- Cu2CdSiS2Te2 (C2), +2% uniaxial strain along [001]: PET-OMat-S (machine-learned potential) total energy per atom referenced to zero strain 1.299 meV atom⁻¹, uniaxial tensile stress (negative in compression) 0.896 GPa